Simulation summary

Q: What does DFT-PBE give for Sc2In3GaN6 (Cm)?
A: The avg. NN distance at the Ga site (6 neighbors) is 2.230 Å.